| formula | symmetry | case | theory | remark | result |
|---|---|---|---|---|---|
| Sc2YN3 | P-3m1 | (10-10) surface, 5.6 Å film | SevenNet-0 (machine-learned potential) | - | E_surf 2.49 J m⁻² |
| cubic Laves phase ScIr2 | - | neutral Ir_Sc, supercell of 24 atoms, under iridium-rich conditions | PBE | doubtful: it includes the strain energy of another functional's geometry | formation energy E_f 1.25 eV |